Simulation summary

AsBa2Ca4P2Sb (space group I4mm) / M06-SX (remark: doubtful: it includes the strain energy of another functional's geometry) / alloy formation enthalpy from the P4mm parent compounds BaCa2PSb and BaCa2PAs 2.028 meV per atom